rock-salt YN (space group Fm-3m), -1.5% biaxial strain in the (111) plane, other dimensions held; DFT-PBEsol; strain energy 9.214 meV per atom; direction-averaged in-plane stress σip (positive for tension) -6.802 GPa